Compound & Space group & Case & Functional & Remark & Result \\
\hline
a-SiO$_{2}$/a-InGaZnO$_{4}$ stack & - & O atom (bonded to 1 H at 0.97 Å, 2 Zn at 2.05 to 2.15 Å and 1 In at 2.30 Å; bonded to the added H; 5.2 Å into the amorphous InGaZnO4 from the interface) at interstitial H (charge +1; 6.0 Å into the amorphous InGaZnO4 from the interface) in a stack & HSE06 ΔSCF & atoms' shifts narrowly missed their lab check; one small model of the interface & core-level O 1s binding-energy shift (relative to the mean line inside the amorphous InGaZnO4 without the defect) 1.54 eV \\
IrF adsorbed on Ir(111) precovered with 3.9 CO per nm² & - & 1.03 nm² cell & optB88-vdW//rev-vdW-DF2 & the same calculation in rev-vdW-DF2 missed its lab check on clean surfaces & formation energy (against Ir(s), HF(g) and H2(g)) 0.97 eV; change in adsorption energy from the clean surface (positive if weaker) 0.40 eV \\
isolated system of one neutral nitrogen atom and one neutral silicon atom & - & lowest-energy state found, zero impact parameter, as a function of c.m. collision energy & scalar-relativistic r2SCAN & not checked against measurements; the basis may hold a barely bound electron too tightly & distance of closest approach (at 3000 eV) 0.1746 Å \\
HfO$_{2}$:Ba (Pca2₁, 3.12% cation-site substitution, 1.56% of O sites vacant for charge balance) & - & (111) film under +2% biaxial strain, one quasirandom Hf$_{31}$BaO$_{63}$ supercell, lowest of the unconstrained polarization-reversal paths found, 32 f.u. reversed & HSE06 on r2SCAN+rVV10 geometries & not checked against measurements & switching barrier 39.2 meV per formula unit \\
H-terminated Si(100)-(2×1) (one H per dimer atom) & - & - & PBEsol ΔSCF on r2SCAN+rVV10 geometries & - & core-level Si 2p3/2 binding energy (interior line, about 4 Å deep, from the vacuum level, calibrated to one measured line) 103.99 eV \\
CH$_{2}$C(ads) → CH$_{2}$(ads) + C(ads) on Si-terminated CoSi$_{2}$(111) & - & - & harmonic transition-state theory on r2SCAN+rVV10//rev-vdW-DF2 & the same calculation in rev-vdW-DF2 missed its lab check on barriers; the surface itself rearranges & log10 of the forward rate constant in s⁻¹ (200 °C) -1.7; log10 of the forward rate constant in s⁻¹ (300 °C) 0.7; log10 of the forward rate constant in s⁻¹ (400 °C) 2.4; log10 of the backward rate constant in s⁻¹ (300 °C, per site at unit coverages) 7.4 \\
P21/c monoclinic phase of Hf$_{0.5}$Zr$_{0.5}$O$_{2}$ with Ce dopants occupying 9.38% of cation sites & - & relaxed lattice parameters and positions (zero stress), one Zr$_{15}$Hf$_{14}$Ce$_{3}$O$_{64}$ SQS, no configurational averaging & HSE06 hybrid DFT & not checked against measurements & theoretical band gap (counting any defect levels) 4.2 eV \\
bare α-Al2O3(0001) & - & C atom (in C2F3O2; bonded to 2 O and C) of reacted CF3COOH (split into C2F3O2 (on Al) and H (on O)), coverage 0.73 per nm² & PBEsol ΔSCF on r2SCAN+rVV10 geometries & not checked against measurements; other products may be lower; less sure, as electrons probably drifted into a level that the hole pulls down & core-level C 1s binding-energy shift (relative to C bonded to 2 O and C in gaseous CF3COOH) -2.05 eV \\
SiC & F$\bar{4}$3m & substitutional S on the Si sublattice at an anti-phase boundary on (110), after in-plane rigid-body translation from the ideal configuration, in the 0 charge state & PBEsol on r2SCAN geometries & not checked against measurements & segregation energy (on the site nearest the fault plane, negative if bound) -1.807 eV \\
third intermediate in the aqueous cleavage of the Si-O bond of Si-OH at a corner of the cage Si4O6, whose other corners bear H (a cluster model of SiO2) by F⁻ & - & 3 further explicit waters, etchant at 1 mol/L, associative path; at this point: adduct & ωB97M-V/SMD//B3LYP-D4 & - & Si-O Wiberg bond order (bond to the leaving group) 0.34; intrinsic atomic orbital charge on the central Si 1.84 e; intrinsic atomic orbital charge on the leaving O -0.70 e; Si-F Wiberg bond order (new bond) 0.50 \\
α-cristobalite SiO$_{2}$(101) terminated by 4.9 non-geminal single silanol groups per nm² & - & reaction O-H* + SiMe3(OMe) → O-SiMe2(OMe)* + CH4 (first ligand exchange), 1.63 nm² slab cell & ωB97M-V//r2SCAN+rVV10 & not checked against measurements & adsorption energy before reaction (negative if bound) -0.81 eV; reaction energy (from the separated reactants to the separated products) -1.87 eV; reaction energy (from the separated reactants to the adsorbed products, before desorption) -2.06 eV; desorption energy of the gaseous product 0.19 eV \\
the gas-phase reaction Al(CH3CH(CH2)CH3)2(MeCp) → Al(CH3CH(CH2)CH3)2 + MeCp & - & - & a collision-limit estimate on r2SCAN-D4//PBE0-D3(BJ) with Lindemann falloff & not checked against measurements & log10 of an upper bound on the rate constant in s⁻¹ (300 °C, in 100 Pa of N2) -8.1 \\
Ti(OMe)4 adsorbed on fluorinated monoclinic HfO2(-111), with 18.3 F per nm² & - & adsorbed without dissociation, 0.76/nm² & r2SCAN+rVV10 & the surface is metastable, as it has a lower form; a bond of the surface opens & deformation energy of the surface 2.52 eV; deformation energy of the adsorbate 1.35 eV; interaction energy of the deformed adsorbate and surface -6.31 eV; nonlocal dispersion term of the adsorption energy -0.60 eV \\
gaseous Sn(vinyl)4 & - & name: tetravinyltin & ωB97M-V//ωB97X-D3(BJ) & - & C 2p share of the orbital emptied by vertical ionization 75 %; H 1s share of the orbital emptied by vertical ionization 10 %; Sn 5p share of the orbital emptied by vertical ionization 9 %; root-mean-square radius of the orbital emptied by vertical ionization 2.5 Å \\
gas-phase ion-pair formation e⁻ + nPrOH → CH2CH2OH⁺ (rearranged) + CH3⁻ + e⁻ & - & parent molecule: 1-propanol & r2SCAN-D4//ωB97X-D3(BJ) & not checked against measurements & thermochemical threshold energy at 0 K 10.01 eV \\
MFM capacitor at 0 V (ferroelectric: tetragonal P4mm PbZr$_{0.5}$Ti$_{0.5}$O$_{3}$ (001), both electrodes: Pt (001)) & - & 17 cation planes thick, ending in (Zr,Ti)O2, ordered alloy, fcc Pt strained to fit the film, abrupt single-domain model & PBEsol with a finer k-mesh on r2SCAN+rVV10 geometries & the same calculation in HSE06 missed its lab check & electron barrier (interface that the polarization points away from) 1.27 eV; electron barrier (interface that the polarization points toward) 0.84 eV; hole barrier (interface that the polarization points away from) 1.12 eV; hole barrier (interface that the polarization points toward) 1.55 eV \\
CHCHCCH_ad → CHCHC_ad + CH_ad on NiSi(010) (Ni/Si-term., b < a < c) & - & - & r2SCAN+rVV10//rev-vdW-DF2 & the same calculation in rev-vdW-DF2 missed its lab check; a much lower path may exist & activation barrier from the adsorbed reactant 1.85 eV \\
bare TiN(100) versus methylated amorphous SiO2 (a model of SiOCH), with 2.8 Si-CH3 and 1.4 OH per nm² & - & initial uptake of bis(ethylcyclopentadienyl)ruthenium after the inhibitor pyrrole (100 Pa; a full layer wherever it stays), precursor partial pressure 10 Pa & transition-state theory on optB88-vdW//r2SCAN+rVV10 (no better than guessing on published processes) & r2SCAN+rVV10 missed its lab check on sticking probabilities; first steps on ideal surfaces, not a film's selectivity; one patch of a glass that a learned potential made; the limits are for a further step that takes 1 s or no time; the slab may have a lower form; this approach missed its lab check on selectivity; uptake on SiOCH may be too high; uptake on TiN(100) is rough & lower limit of log10 of the uptake rate on TiN(100) over that on SiOCH (150 °C) -17.8; lower limit of log10 of the uptake rate on TiN(100) over that on SiOCH (250 °C) -14.8; lower limit of log10 of the uptake rate on TiN(100) over that on SiOCH (350 °C) -15.3; upper limit of log10 of the uptake rate on TiN(100) over that on SiOCH (150 °C) -6.6; upper limit of log10 of the uptake rate on TiN(100) over that on SiOCH (250 °C) -6.2; upper limit of log10 of the uptake rate on TiN(100) over that on SiOCH (350 °C) -6.0 \\
perovskite SrTiO3 with 1 Hf for Ti in 4 formula units & - & (001) film at -2% biaxial strain, space group P4, pseudocubic axes a ≤ b & r2SCAN+rVV10 & this method missed its lab check; for one orientation of the dopants; the cell is polar, so this may be a frozen ferroelectric's response; r2SCAN+rVV10 missed a lab check of how strain shifts anatase's soft mode; omits the quantum motion that keeps real SrTiO3 non-polar & soft-mode frequency along a 125 cm-1; soft-mode frequency along b 125 cm-1; soft-mode frequency along c 175 cm-1; soft-mode share of the ionic permittivity along a 0.40; soft-mode share of the ionic permittivity along b 0.40; soft-mode share of the ionic permittivity along c 0.33 \\
(3 NH$_{2}$ + 1 NH$_{3}$) per 4 top Al atoms on AlN(0001) & - & butanal adsorbed, lateral cell area: 1.00 nm² & r2SCAN+rVV10 & not checked against measurements; a lower, reacted state exists; the polar slab has an unscreened field & molecular adsorption energy (negative if bound) -0.50 eV \\
isolated system of one neutral hafnium atom and one neutral platinum atom & - & most stable electronic state found, plus sign indicates excess positive charge on the Pt side & scalar-relativistic r2SCAN & - & dipole moment (1.6 Å apart) -0.48 D; dipole moment (1.8 Å apart) -1.17 D; dipole moment (2 Å apart) -1.89 D \\
Ru(0001) with one hcp-bound O atom per four top-layer Ru atoms (2×2 periodicity) & - & O atom (in C5O5W; bonded to C; one of 3 alike) of reacted W(CO)6 (split into C5O5W (on Ru) and CO (on Ru)), 0.99 nm⁻² coverage & r2SCAN ΔSCF on r2SCAN+rVV10 geometries & its lab check passed, but had no case like this; other products may be lower & core-level O 1s binding energy (from the Fermi level, calibrated to one measured line) 532.39 eV \\
electron-impact ion-pair formation from gas-phase LaF$_{3}$ giving LaF$_{2}$⁺ and F⁻ & - & - & CCSD(T)//ωB97X-D3(BJ) & not checked against measurements & thermochemical threshold energy at 0 K 8.95 eV \\
unsupported 10-cation-layer (111) slab cleaved from ferroelectric o-ZrO$_{2}$ (Pca21) & - & bulk polarization along c, pristine surfaces & PBEsol on r2SCAN+rVV10 geometries & not checked against measurements & energy of the crystal that it was cut from relative to the bulk monoclinic (P21/c) phase 52.3 meV per cation; vacuum level at the polarization's positive face minus that at its negative face -2.98 eV \\